{"compound": "α-cristobalite SiO2(101) slab terminated by 2.4 Me3SiO and 2.4 OH groups per nm² of surface", "system": "O atom (in O4Ru; bonded to Ru, and to C of the surface) of reacted RuO4 (turned into CH3O4Ru (with CH3 from the slab, on Si)), coverage 0.61 per nm²", "method": "r²SCAN ΔSCF on r²SCAN+rVV10 geometries", "remark": "its lab check passed, but had no case like this; one of several forms of this termination; other products may be lower", "initial-state contribution to the O 1s core-level shift relative to the substrate peak [eV]": 1.49}